Simulation summary

Ru(0001), with a quarter layer of O in hcp hollows (2×2), surface O atom (bonded to 3 Ru, and to Ta of the adsorbate; 0.1 Å above the adsorbate-free surface's top heavy atom) beside intact adsorbed TaF5, coverage 0.99 per nm² by r²SCAN+rVV10 → d_min(O–Ru) 2.09 Å, largest bonded O–Ru distance 2.13 Å, O(surface)-Ta(adsorbate) bond distance 2.09 Å